Simulation summary

When a sheet of Ge2Bi2Se5 (+1% biaxial strain in its plane) is calculated with mTASK (remark: doubtful: the cell may not be fully relaxed), the electron effective mass m* is 0.14 m₀.